Computed values

When the vapor-phase conversion of PtCl2(CO)2 into PtHBrCl2(CO)2 via HBr oxidative addition is calculated with transition-state theory with Eckart tunneling on PW6B95-D3(BJ)//ωB97X-D3(BJ) (remark: the same calculation in ωB97M-V missed its lab check on rates; may be far slower at low pressure), the decadic logarithm of the reaction rate constant in cm³ per molecule per second at 100 °C in the high-pressure limit is -36.7, the decadic logarithm of the reaction rate constant in cm³ per molecule per second at 200 °C in the high-pressure limit is -31.8, the decadic logarithm of the reaction rate constant in cm³ per molecule per second at 300 °C in the high-pressure limit is -28.6 and the decadic logarithm of the reaction rate constant in cm³ per molecule per second at 400 °C in the high-pressure limit is -26.3.
When an O atom (bonded to 3 In and 1 Zn; 2.61 Å from the defect) at an O vacancy (charge +2; the missing O was bonded to 4 In; nearest metals In at 2.6 Å, In at 2.7 Å, In at 2.7 Å, In at 2.8 Å and Zn at 3.4 Å) in a-In-Zn-O (cation ratio In:Zn = 1:1) is calculated with LAK on r2SCAN geometries (remark: such values missed their lab check; a learned potential made the glass; includes a lasting rearrangement of the glass), the ¹⁷O C_Q is -2.57 MHz.
When one N2 molecule in amorphous Y2O3 is calculated with PBE0-D3(BJ) on r2SCAN+rVV10 geometries (remark: not checked against measurements; a learned potential made the glass; in some cells the gas is partly an ion, which semilocal DFT favours, or a lower path may be missing, or one of the path's saddles is unconfirmed, so the barrier may be too low), the median permeation barrier over 5 cells (highest point on the lowest-barrier path through the glass, relative to the free gas) is 3.49 eV.
We ran r2SCAN with a full core hole on an O atom (neighbours Ga at 1.83 Å (which has 4 O), Ga at 1.85 Å (4 O), In at 2.24 Å (5 O); 2.34 Å from the defect) at an O vacancy (charge +2; the missing O was bonded to 2 Ga and 1 Zn; nearest metals Ga at 2.1 Å, Ga at 2.4 Å, Ga at 2.8 Å, Ga at 3.0 Å and Zn at 3.2 Å) in amorphous In-Ga-Zn oxide (In:Ga:Zn = 1:4:1) (1 eV broadening, energy scale calibrated to ZnO's measured peak) (remark: not checked against measurements; a learned potential made the glass) and found that its O K-edge σ_abs at peak 1 of 2 is 1.05 Mb and its maximum cross-section σ_max of O K-edge absorption peak 2 of 2 is 0.93 Mb.
We ran r2SCAN on HSE06 geometries on the (Hf_La–O_i) defect complex in A-La2O3 (charge 0, spin 1/2, about Cs symmetry, nucleus: La with 7 O at 2.37 to 2.71 Å, 2.56 Å from the atom with the most spin, mean of 2 alike) (remark: this charge is never the stable one; the isotropic part lacks core polarization) and found that its isotropic hyperfine constant a_iso of ¹³⁹La is -12.0 MHz and its b(¹³⁹La) (A∥ = a_iso + 2b) is 1.22 MHz.
We ran RPBE//r2SCAN+rVV10 on the reaction ZnEt2 → ZnEt* + Et* (dissociative adsorption) on bare monoclinic WO3(001) (1.08 nm² cell) (remark: not checked against measurements; charge probably enters the slab's conduction band, so it's sensitive to the k-mesh and method) and found that its reaction energy ΔE, separated reactants → product, at the most favorable site found is 0.07 eV.
We ran DD-PBE0 on HSE06 geometries on the (Al_Hf–Va_O) defect complex in ferroelectric orthorhombic HfO2 (charge +2, spin 1/2, on the O site with 4 Hf at a mean 2.18 Å, about C1 symmetry, nucleus: Hf with 7 O at 2.01 to 2.32 Å, 2.32 Å from the atom with the most spin) (remark: the electron may be partly the host's own; the isotropic part lacks core polarization) and found that its A_iso(¹⁷⁷Hf) is -6.63 MHz and its dipolar ¹⁷⁷Hf hyperfine coupling constant T (A∥ = a_iso + 2T) is 0.30 MHz.
When the gas-phase ion-pair formation e⁻ + Ni(OH)(hfac) → Ni(hfac)⁺ + OH⁻ + e⁻ (hfac: hexafluoroacetylacetonato) is calculated with B2GP-PLYP-D3(BJ)//ωB97X-D3(BJ) (remark: not checked against measurements), the reaction threshold energy from thermochemistry at 0 K is 9.97 eV.